A surface O atom (bonded to 2 Ti, and to Al of the adsorbate; 0.1 Å above the adsorbate-free surface's top heavy atom; one of 2 alike) beside the adsorbed product of the step AlMe2* → AlMe* + Me* (earlier: AlMe3 monomer dissociates at its bond to Me) on bare (101) surface of anatase TiO2 (coverage 0.86 per nm²) was studied in HSE06 ΔSCF on r2SCAN+rVV10 geometries (remark: its lab check passed, but had no case like this; the product may have lower forms), where its O 1s BE (vs. E_vac of the adsorbate-free surface, one-point calibration to experiment) equals 535.95 eV and its oxygen 1s core-electron binding energy shift (ΔCEBE) from the same level in the substrate equals 0.31 eV.
Within PBEsol ΔSCF on r2SCAN+rVV10 geometries, an O atom (in CH2O; bonded to C, and to Si of the surface; accepting an H bond from O) of reacted HCHO (turned into C2H5O (with CH3 from the slab, on Si)) on trimethylsilylated α-cristobalite SiO2(101) (2.4 OSiMe3/nm², 2.4 OH/nm²) (coverage 0.61 per nm²) (remark: its lab check passed, but had no case like this; one of several forms of this termination; other products may be lower) is found to have an O 1s BE (vs. E_vac of the adsorbate-free surface, one-point calibration to experiment) of 537.24 eV and an oxygen 1s core-electron binding energy shift (ΔCEBE) from the same level in the substrate of 0.02 eV.
Within r2SCAN ΔSCF on r2SCAN+rVV10 geometries, a surface O atom (bonded to H and 3 Al; donating an H bond to F; 0.2 Å above the adsorbate-free surface's top heavy atom) beside reacted HF (split into F (on Al) and H (on O)) on pristine (1-102) facet of α-phase Al2O3 (coverage 0.82 per nm²) (remark: its lab check passed, but had no case like this; other products may be lower) is found to have an O 1s BE (vs. E_vac of the adsorbate-free surface, one-point calibration to experiment) of 537.96 eV, an oxygen 1s core-electron binding energy shift (ΔCEBE) from the same level in the substrate of 1.95 eV, an initial-state contribution to the substrate-referenced oxygen 1s binding-energy shift of 1.39 eV and a final-state relaxation term in BE(O 1s) − BE(substrate O 1s) of 0.56 eV.
Within r2SCAN ΔSCF on r2SCAN+rVV10 geometries, a surface O atom (bonded to Ga, Zn and In, and to In of the adsorbate; 2.0 Å below the adsorbate-free surface's top heavy atom) beside the adsorbed product of the step O-In(acac)2* + H2O → O-In(OH)(acac)* + Hacac (earlier: In(acac)3 binds at O-H and loses acac as Hacac) on OH-terminated amorphous InGaZnO4 (6.9 OH nm⁻²) (coverage 0.86 per nm²) (remark: its lab check passed, but had no case like this; one small patch, and a learned potential made the glass; the surface is metastable, as it has a lower form; the product may have lower forms) is found to have an O 1s BE (vs. E_vac of the adsorbate-free surface, one-point calibration to experiment) of 535.01 eV, an oxygen 1s core-electron binding energy shift (ΔCEBE) from the same level in the substrate of 0.46 eV, an initial-state contribution to the substrate-referenced oxygen 1s binding-energy shift of 0.28 eV and a final-state relaxation term in BE(O 1s) − BE(substrate O 1s) of 0.18 eV.
An O atom (bonded to 2 O, and to Ti of the surface) of intact adsorbed O3 on (111)-oriented TiN with one NH on every N site of the next growth layer (coverage 1.08 per nm²) was studied in PBEsol ΔSCF on r2SCAN+rVV10 geometries (remark: its lab check passed, but had no case like this; an idealized termination; at best metastable, as a reacted form is lower; a bond of the surface opens), where its BE(O 1s) relative to the Fermi edge with single-line experimental calibration equals 534.12 eV.
An O atom (in GaHO; bonded to H and Ga, and to Hf of the surface) of the adsorbed product of the step O-H* + O-Ga(OH)2* → (O)2Ga(OH)* + H2O (earlier: GaMe3 binds at O-H and loses Me as CH4, then H2O replaces the grafted group's Me with OH, releasing CH4 (twice)) on surface-hydroxylated m-HfO2(-111) (2.3 OH_t and 2.3 OH_br per nm²) (coverage 0.76 per nm²) was studied in PBEsol ΔSCF on r2SCAN+rVV10 geometries (remark: its lab check passed, but had no case like this; the product may have lower forms), where its O 1s BE (vs. E_vac of the adsorbate-free surface, one-point calibration to experiment) equals 537.35 eV and its oxygen 1s core-electron binding energy shift (ΔCEBE) from the same level in the substrate equals 2.00 eV.
A surface O atom (bonded to H and 3 Zn; donating an H bond to O; 1.7 Å below the adsorbate-free surface's top heavy atom) beside reacted acetic acid (split into C2H3O2 (on Zn) and H (on O)) on hydroxylated wurtzite-phase ZnO(10-10) carrying 3.0 terminal and 3.0 bridging OH with 3.0 co-adsorbed H2O per nm² (coverage 0.75 per nm²) was studied in r2SCAN ΔSCF on r2SCAN+rVV10 geometries (remark: other products may be lower), where its O 1s BE (vs. E_vac of the adsorbate-free surface, one-point calibration to experiment) equals 536.42 eV, its oxygen 1s core-electron binding energy shift (ΔCEBE) from the same level in the substrate equals 1.47 eV, its initial-state contribution to the substrate-referenced oxygen 1s binding-energy shift equals 0.69 eV and its final-state relaxation term in BE(O 1s) − BE(substrate O 1s) equals 0.78 eV.
A surface O atom (bonded to 2 Zr, and to Hf of the adsorbate; 0.7 Å below the adsorbate-free surface's top heavy atom; one of 2 alike) beside the adsorbed product of the step O-Hf(NMe2)3* + H2O → O-Hf(NMe2)2(OH)* + HNMe2 (earlier: Hf(NMe2)4 binds at O-H and loses NMe2 as HNMe2) on hydroxyl-covered monoclinic ZrO2(001) with a bridging OH density of 7.5 × 10¹⁴ cm⁻² (coverage 0.93 per nm²) was studied in HSE06 ΔSCF on r2SCAN+rVV10 geometries (remark: its lab check passed, but had no case like this; the product may have lower forms), where its O 1s BE (vs. E_vac of the adsorbate-free surface, one-point calibration to experiment) equals 534.67 eV and its oxygen 1s core-electron binding energy shift (ΔCEBE) from the same level in the substrate equals -0.38 eV.
Within r2SCAN ΔSCF on r2SCAN+rVV10 geometries, a surface O atom (bonded to 2 Ga, and to Ga of the adsorbate; 0.4 Å above the adsorbate-free surface's top heavy atom) beside reacted GaEt3 (split into C4H10Ga (on O) and C2H5 (on Ga)) on bare β-Ga2O3(010) (coverage 0.73 per nm²) (remark: its lab check passed, but had no case like this; the surface is metastable, as it has a lower form; other products may be lower) is found to have an O 1s BE (vs. E_vac of the adsorbate-free surface, one-point calibration to experiment) of 537.19 eV, an oxygen 1s core-electron binding energy shift (ΔCEBE) from the same level in the substrate of 0.85 eV, an initial-state contribution to the substrate-referenced oxygen 1s binding-energy shift of 0.96 eV and a final-state relaxation term in BE(O 1s) − BE(substrate O 1s) of -0.11 eV.
Within r2SCAN ΔSCF on r2SCAN+rVV10 geometries, an O atom (in C4H10AlO; bonded to C and Al) of the adsorbed product of the step Si-H* + AlMe2(OiPr) → Si-AlMe(OiPr)* + CH4 on Si0.5Ge0.5(100)-(2×1) slab whose dimer atoms each carry one H (coverage 0.82 per nm²) (remark: its lab check passed, but had no case like this; one random arrangement of the alloy; the product may have lower forms) is found to have an O 1s BE (vs. E_vac of the adsorbate-free surface, one-point calibration to experiment) of 535.75 eV.
Within r2SCAN ΔSCF on r2SCAN+rVV10 geometries, a surface O atom (bonded to 5 Mg, and to Si of the adsorbate; 0.2 Å above the adsorbate-free surface's top heavy atom) beside intact adsorbed Si(OEt)4 on MgO(100) (clean surface) (coverage 0.71 per nm²) (remark: its lab check passed, but had no case like this) is found to have an O 1s BE (vs. E_vac of the adsorbate-free surface, one-point calibration to experiment) of 535.68 eV, an oxygen 1s core-electron binding energy shift (ΔCEBE) from the same level in the substrate of 1.81 eV, an initial-state contribution to the substrate-referenced oxygen 1s binding-energy shift of 1.61 eV and a final-state relaxation term in BE(O 1s) − BE(substrate O 1s) of 0.20 eV.
Within HSE06 ΔSCF on r2SCAN+rVV10 geometries, an O atom (in C2H3O2, which has no bond to the surface; bonded to C; accepting 2 H bonds from N; one of 2 alike) of reacted acetic acid (split into C2H3O2 (with no bond to the surface) and H (on N)) on GaN(0001) with NH2 (θ = 3/4) and NH3 (θ = 1/4) coadsorbed on separate top-layer Ga atoms (coverage 0.95 per nm²) (remark: its lab check passed, but had no case like this; the slab has an unscreened polarization field; the slab's own field lowers the top's lines by roughly 0.2 eV against the substrate's; other products may be lower) is found to have an O 1s BE (vs. E_vac of the adsorbate-free surface, one-point calibration to experiment) of 534.68 eV.